First-principles data

| Formula | Symmetry | System | Method | Isotropic ¹⁷O hyperfine coupling a [MHz] | Axial ¹⁷O hyperfine coupling b (A∥ = a + 2b) [MHz] | Quadrupole coupling eQVzz/h of ¹⁷O [MHz] | Net spin on the atom (in its Voronoi cell) [electrons] |
|---|---|---|---|---|---|---|---|
| monoclinic HfO2 | P21/c | Ca on Hf's site next to W on Hf's site, charge -1, spin 1/2, about C1 symmetry, nucleus: O with 1 W at 2.14 Å and 3 Hf at 2.16 to 2.26 Å, 2.14 Å from the atom with the most spin | DD-PBE0 on HSE06 geometries | -0.76 | -3.77 | -2.13 | 0.030 |